Calculated properties

crystal; symmetry; case; functional; remark; result
Ni3Rh2; Immm, No. 71; ε_biax = -1.5% in the (100) plane; GGA-PBEsol; -; lowest zone-center optical phonon frequency (negative if imaginary) 105.2 cm⁻¹
Ti2GaB6; R-3m; -; HSE; -; ΔHf -0.54 eV atom⁻¹
HfAlNaO4; I-4, No. 82; -; GGA-PBEsol; -; lowest zone-center optical phonon frequency (negative if imaginary) 123.7 cm⁻¹
BiAlCsH; P3m1, No. 156; -; r2SCAN+D3(BJ)-ATM; -; lowest zone-center optical phonon frequency (negative if imaginary) 59.50 cm⁻¹
Cu3Li; Pmm2, No. 25; -; revTPSS; doubtful; Fermi-surface average of vF 8.001 10⁵ m/s
Al4AgCuCo4; Pm, No. 6; -; PBEsol+SOC; -; "density of electronic states g(E) within roughly 0.4 eV on either side of the Fermi level 0.850 states/eV per atom; largest atomic spin magnetic moment 0.986 μB; largest magnitude of the atomic orbital moment μL 0.074 μB"
PbS2; Pbcn; -; GGA-PBEsol; -; ΔHf -0.28 eV atom⁻¹
ScAsO4; P2/c; -; DFT-LDA; -; calculated band gap 2.62 eV